DFT results

Calculations on the nitrogen-oxygen pair (N(C)–O(C)) in 4H-carborundum (4H polytype, charge 0, spin 1/2, on the hexagonal site of C and the quasi-cubic site of C, about Cs symmetry, nucleus: Si with 2 C at 1.87 Å and 1 Si at 2.47 Å, with the most spin) with r2SCAN on HSE06 geometries (remark: this charge is never the stable one; the isotropic part lacks core polarization) yield a ²⁹Si isotropic hyperfine coupling constant of -719 MHz and a silicon-29 dipolar hyperfine coupling constant (A∥ − A_iso)/2 of -59.0 MHz.
With r2SCAN+rVV10//rev-vdW-DF2, we obtain for SiOC(CH3)(CHC(CH3)(O))(a) fragmentation to acac(a) + Si(a) on (111)-oriented nickel (acac: acetylacetonate) (remark: the same calculation in rev-vdW-DF2 missed its lab check) a reaction barrier measured from the adsorbed reactant of 0.68 eV.
Calculations on tricarbonyl(2,3-dimethylbutadiene)ruthenium adsorbed on a full inhibitor layer of bis(dimethylamino)dimethylsilane (bound by SiMe2(NMe2)2 + H* → SiC4H12N* + C2H7N; 0.7 per nm²) on methyl-terminated amorphous SiO2 with residual OH (2.8 Si-CH3 and 1.4 OH per nm²), a model of SiOCH (lateral cell area: 1.45 nm²) with rev-vdW-DF2//r2SCAN+rVV10 (remark: not checked against measurements; one patch of a glass that a learned potential made; the slab may have a lower form) yield a non-dissociative adsorption energy (negative if bound) of -0.54 eV.
With r2SCAN+rVV10, we obtain for the band of the umbrella of CH3 bonded to C (one mode per cell) at the reacting site after the step EtSH → SEt* + H* (EtSH dissociates at a bond to H) on bare Ru(0001) surface (lateral cell size 1.0 nm²) (remark: such values missed their lab check in r2SCAN+rVV10; the product may have lower forms) a harmonic vibrational wavenumber ν̃ of 1390 cm-1.
With ωB97M-V//ωB97X-D3(BJ), we obtain for the gas-phase dissociation Fe(CO)4(SMe2)⁺ → Fe(CO)4 + Me2S⁺ (remark: not checked against measurements; the double hybrid and the other functionals disagree; a ground state's spin is unsure) a reaction energy for dissociation at 0 K of 3.17 eV.
With r²SCAN, we obtain for Se on O's site in alpha-Al2O3 (R-3c) (charge 0, atom: Al with 5 O at 1.77 to 2.12 Å and 1 Se at 2.15 Å, 2.2 Å from the defect) a ground-state Bader charge of Al of 2.46 e and a Bader charge difference Δq of Al (defective minus pristine crystal) of -0.05 e.
Calculations on a Mo vacancy in a stack of amorphous Al2O3 between Mo(110) electrodes with 6.2 more O per nm² (outermost electrode layer at interface 1, site coordinated by 6 Mo + 3 O, 8.9×10¹³ cm⁻²) with r²SCAN (remark: one site in one model; not checked against measurements) yield a formation energy at the electrode's Fermi level (against bcc Mo) of 1.34 eV.
With r²SCAN, we obtain for N at the Ir(111)/3C-SiC(111) coincidence interface with Si-terminated SiC (interfacial solute density of one atom per 0.77 nm², 4:3 surface cells in coincidence at 30°, SiC side strained by 1.9% and 1.9%) (remark: this method missed its lab check; an idealized interface, with no sites tried inside the SiC; the conductor would break within itself first; includes a transfer of charge that parted faces wouldn't have) a Rice-Wang strengthening energy per solute atom (positive = strengthening, negative = embrittling), solute remaining on the SiC surface of -2.06 eV and a change in work of separation per unit area, solute on the SiC fracture surface of -0.43 J m-2.